DD-RSH-CAM + a hydrogenic model with r²SCAN's band mass predicts that Na on Ge's site in Ge4Se3S (space group P-1) (an ordered alloy, on the 2i site with 1 S + 2 Se neighbours at a mean 2.53 Å) (remark: this method missed its lab check) has an acceptor level (0/−) above E_v of 0.04 eV and an acceptor level (0/−) below E_c of 1.37 eV.